HSE06 + spin-orbit coupling gives hole transport in Sn2Mg2As3P (C2) a S (300 K, doping 1e+18 cm⁻³) of 434 μV K⁻¹, a S (300 K, doping 1e+19 cm⁻³) of 253 μV K⁻¹, a S (300 K, doping 1e+20 cm⁻³) of 125 μV K⁻¹ and a S (300 K, doping 1e+21 cm⁻³) of 49 μV K⁻¹.
r2SCAN+rVV10 predicts that C4H6O7Sr (P2_1) has a specific heat at constant volume at 298 K of 0.833 J g⁻¹ K⁻¹.
r2SCAN+rVV10 predicts that CrGa2S4 (P-1) has a distance to the convex hull of 62 meV per atom, an atomization energy per atom of 4.00 eV atom⁻¹ and a crystal density of 3.77 g/cc. In the lab, CrGa2S4 (spinel, Fd-3m) shows a density of 4.31 g/cm³ (X-ray density).
HSE06 + spin-orbit coupling gives hole transport in Cu3PSe4 (copper selenophosphate) (I-42m) a maximum power factor divided by relaxation time at 300 K of 12 ×10¹⁰ W/(m K² s), a maximum power factor divided by relaxation time at 600 K of 45 ×10¹⁰ W/(m K² s) and a maximum power factor divided by relaxation time at 900 K of 81 ×10¹⁰ W/(m K² s).
r2SCAN + spin-orbit coupling gives AlInCu2S4 (I-4) (remark: The undoped crystal's own electrons and holes change the coefficient by 10 μV/K or more up to 10¹⁸ per cm³ at 900 K, and the second set's often at heavier doping and lower temperature too. Those values hang on the gap, and on giving electrons and holes the same relaxation time. r2SCAN usually makes a gap too narrow. HSE06 gives these bands a gap of 2.06 eV) an undoped thermopower S at 900 K with relaxation time inversely proportional to the DOS of -604 μV K⁻¹.
DFT (r2SCAN) predicts that Ni2SrP4 (Fddd) has a V/N of 16.7 Å3/atom.
DFT (r2SCAN) gives CuAg2SbS4 (I-42m) a ΔVZP/V_static of 0.55 % of volume, an average atomic volume at 300 K of 22.59 Å3/atom, a density at 300 K of 4.86 g/cc, a static bulk modulus B0 of 61 GPa, a 0 K bulk modulus of 60 GPa and a 300 K bulk modulus of 59 GPa.
DFT (r2SCAN) gives PdCa2Ge3 (P6/mmm) an unscreened plasma energy ħω_pl of 3.4 eV, an rms Fermi velocity of 0.67 ×10⁶ m/s, a logarithmic moment ωln of the Eliashberg function of 14 meV, a λ-weighted rms phonon frequency √⟨ω²⟩ of 17 meV, an electron-phonon coupling constant λ times mean square phonon energy of 80 meV² and a phonon energy at 50% of the integrated e-ph coupling strength λ of 11 meV.